- rock salt GaN with Li on 12.5% of the cation sites and Nb on 12.5% of the cation sites, stress-free, one quasi-random Ga36Li6Nb6N48 cell: r²SCAN+rVV10 (remark: this method missed its lab check) energy difference from the wurtzite phase, E − E_wurtzite 389.6 meV per formula unit
- zinc blende Zn0.67Mg0.33O with Be on 16.7% of the cation sites, stress-free, one quasi-random Zn24Mg16Be8O48 cell: LDA (remark: not checked against measurements) energy difference from the wurtzite phase, E − E_wurtzite 21.3 meV per formula unit
- zincblende AlN containing substitutional Be (4.17 at.%, cation basis) and O (4.17 at.%, anion basis), σ = 0, single SQS configuration, Al46Be2N46O2: PBEsol (remark: not checked against measurements) energy difference from the wurtzite phase, E − E_wurtzite 44.6 meV per formula unit
- rock-salt Al0.75Sc0.25N with 12.5% of the cations replaced by Mg and 4.17% of the N atoms removed for charge neutrality, σ = 0, single SQS configuration, Al30Sc12Mg6N46: r²SCAN (remark: the same calculation in r2SCAN+rVV10 missed its lab check) energy difference from the wurtzite phase, E − E_wurtzite 89.5 meV per formula unit
- zincblende Al0.67Sc0.33N with 4.17% In cation substitution, σ = 0, single SQS configuration, Al30Sc16In2N48: r²SCAN+rVV10 (remark: not checked against measurements) energy difference from the wurtzite phase, E − E_wurtzite 100.2 meV per formula unit
- ZnO in the flat-layer P6_3/mmc-type hexagonal structure (planarity imposed), cation sites 4.17% occupied by In and 2.08% vacant for charge neutrality, σ = 0, single SQS configuration, Zn45In2O48: r²SCAN (remark: not checked against measurements) energy difference from the wurtzite phase, E − E_wurtzite 93.5 meV per formula unit
- layered hexagonal ZnO co-doped with 16.7 cat% Li and 16.7 cat% B, held flat, σ = 0, single SQS configuration, Zn32Li8B8O48: HSE06 on r²SCAN+rVV10 geometries (remark: not checked against measurements) energy difference from the wurtzite phase, E − E_wurtzite 147.0 meV per formula unit
- layered hexagonal (held flat) Al0.67Sc0.33N with Hf on 6.25% of the cation sites and compensating vacancies on 2.08% of the cation sites, stress-free, one quasi-random Al28Sc16Hf3N48 cell: HSE06 on r²SCAN+rVV10 geometries (remark: not checked against measurements) energy difference from the wurtzite phase, E − E_wurtzite 48.1 meV per formula unit
- layered h-Al0.67Sc0.33N (constrained flat) with 6.25 cat.% Mg and charge-compensating nitrogen vacancies (2.08% of N sites), σ = 0, single SQS configuration, Al29Sc16Mg3N47: r²SCAN+rVV10 (remark: not checked against measurements) energy difference from the wurtzite phase, E − E_wurtzite 61.0 meV per formula unit
- ZB Zn0.67Mg0.33O containing gallium dopants on 12.5% of cation sites and compensating cation vacancies at a site fraction of 6.25%, σ = 0, single SQS configuration, Zn23Mg16Ga6O48: r²SCAN+rVV10 (remark: not checked against measurements) energy difference from the wurtzite phase, E − E_wurtzite 44.1 meV per formula unit
- rock salt GaN with Sc on 50% of the cation sites, stress-free, one quasi-random Ga24Sc24N48 cell: r²SCAN+rVV10 (remark: this method missed its lab check) energy difference from the wurtzite phase, E − E_wurtzite 142.0 meV per formula unit
- layered hexagonal (held flat) ZnO with Sr on 25% of the cation sites, stress-free, one quasi-random Zn36Sr12O48 cell: r²SCAN+rVV10 (remark: not checked against measurements) energy difference from the wurtzite phase, E − E_wurtzite 140.0 meV per formula unit
- rock salt AlN with Y on 8.33% of the cation sites, stress-free, one quasi-random Al44Y4N48 cell: PBEsol (remark: the same calculation in r2SCAN+rVV10 missed its lab check) energy difference from the wurtzite phase, E − E_wurtzite 263.8 meV per formula unit
- B1-phase AlN with In occupying 16.7% of cation sites, σ = 0, single SQS configuration, Al40In8N48: r²SCAN+rVV10 (remark: this method missed its lab check) energy difference from the wurtzite phase, E − E_wurtzite 488.6 meV per formula unit
- zincblende AlN with 50% Cr cation substitution, σ = 0, single SQS configuration, Al24Cr24N48: r²SCAN (remark: not checked against measurements; an electronic state is unsure; a structure has almost no gap, so the k-mesh may be too coarse; sensitive to the k-mesh or electronic state) energy difference from the wurtzite phase, E − E_wurtzite -30.7 meV per formula unit
- zinc blende Al0.75Sc0.25N with Hf on 18.8% of the cation sites and compensating vacancies on 6.25% of the cation sites, stress-free, one quasi-random Al24Sc12Hf9N48 cell: r²SCAN (remark: not checked against measurements) energy difference from the wurtzite phase, E − E_wurtzite 146.7 meV per formula unit
- h-BN-like Ga0.75Sc0.25N with 4.17% B substitution on the cation sublattice, layers constrained to be planar, σ = 0, single SQS configuration, Ga34Sc12B2N48: r²SCAN (remark: not checked against measurements) energy difference from the wurtzite phase, E − E_wurtzite 259.1 meV per formula unit
- h-BN-like Al0.83Sc0.17N with 12.5% Gd substitution on the cation sublattice, layers constrained to be planar, σ = 0, single SQS configuration, Al34Sc8Gd6N48: HSE06 on r²SCAN+rVV10 geometries (remark: not checked against measurements) energy difference from the wurtzite phase, E − E_wurtzite 160.5 meV per formula unit
- h-BN-like Ga0.75Sc0.25N with 2.08% B substitution on the cation sublattice, layers constrained to be planar, σ = 0, single SQS configuration, Ga35Sc12BN48: LDA (remark: not checked against measurements) energy difference from the wurtzite phase, E − E_wurtzite 249.9 meV per formula unit
- rock salt AlN with Sr on 4.17% of the cation sites and Sn on 4.17% of the cation sites, stress-free, one quasi-random Al44Sr2Sn2N48 cell: r²SCAN+rVV10 (remark: this method missed its lab check) energy difference from the wurtzite phase, E − E_wurtzite 404.2 meV per formula unit
- planar-constrained layered hexagonal phase of Al0.67Sc0.33N with 8.33% of the cations replaced by Be and 8.33% of the anions by O, σ = 0, single SQS configuration, Al28Sc16Be4N44O4: LDA (remark: not checked against measurements) energy difference from the wurtzite phase, E − E_wurtzite 48.7 meV per formula unit
- zinc blende GaN with Mg on 4.17% of the cation sites and Si on 4.17% of the cation sites, stress-free, one quasi-random Ga44Mg2Si2N48 cell: HSE06 on r²SCAN+rVV10 geometries (remark: not checked against measurements) energy difference from the wurtzite phase, E − E_wurtzite 26.6 meV per formula unit
- vacancy-compensated Ti-doped rocksalt ZnO (Ti on 2.08% and vacancies on 2.08% of all cation sites), σ = 0, single SQS configuration, Zn46TiO48: r²SCAN (remark: the same calculation in r2SCAN+rVV10 missed its lab check) energy difference from the wurtzite phase, E − E_wurtzite 167.5 meV per formula unit
- h-BN-like GaN with 25% Yb substitution on the cation sublattice, layers constrained to be planar, σ = 0, single SQS configuration, Ga36Yb12N48: r²SCAN (remark: not checked against measurements) energy difference from the wurtzite phase, E − E_wurtzite 308.3 meV per formula unit